DFT results

monoclinic InGa₂Se₄ (indium gallium selenide) (Cc, no. 9) by r2SCAN meta-GGA -> theoretical direct band gap 1.99 eV
trigonal ZnCdMg₄SbAs₃ (P3m1, no. 156) by HSE06 hybrid DFT -> theoretical direct band gap 0.87 eV
monoclinic ZnCdHg₂SeS₃ (Cm, no. 8) by HSE06 hybrid DFT -> theoretical direct band gap 1.21 eV
orthorhombic Sb₄B₂O₉ (Pmmn, no. 59) by HSE06 hybrid DFT -> theoretical direct band gap 4.30 eV, bandgap calculated with spin–orbit coupling (SOC) 4.11 eV, calculated density 3.22 g cm⁻³, ΔE vs. competing phases 13 meV atom⁻¹
orthorhombic Rb₂PtSe₂ (rubidium platinum selenide) (Immm, no. 71) by HSE06 hybrid DFT -> theoretical direct band gap 2.68 eV
rhombohedral Cs₂Pd₃HfTe₆ (cesium palladium hafnium telluride) (R-3m, no. 166) by HSE06 hybrid DFT -> theoretical direct band gap 0.93 eV, bandgap calculated with spin–orbit coupling (SOC) 0.64 eV, calculated density 6.13 g cm⁻³, ΔE vs. competing phases 47 meV atom⁻¹
hexagonal Pr₃Yb₃B₅O₁₅ (P6₃mc, no. 186) by HSE06 hybrid DFT (remark: 4f levels left out) -> theoretical direct band gap 2.46 eV
trigonal Mg₂CdAs₂ (magnesium cadmium arsenide) (P3m1, no. 156) by HSE06 hybrid DFT -> theoretical direct band gap 1.04 eV
Sr(NH3)2Te (Fddd) by r2SCAN+rVV10 -> theoretical direct band gap 2.31 eV
tetragonal TiGe₂O₆ (P4₂/mnm, no. 136) by HSE06 hybrid DFT -> theoretical direct band gap 3.27 eV, bandgap calculated with spin–orbit coupling (SOC) 3.27 eV
orthorhombic KAuO₂ (potassium gold oxide) (Cmce, no. 64) by HSE06 hybrid DFT -> theoretical direct band gap 3.42 eV
Zn4SiO6 (I-4) by HSE06 hybrid DFT -> theoretical direct band gap 3.67 eV, calculated density 5.01 g cm⁻³, ΔE vs. competing phases 110 meV atom⁻¹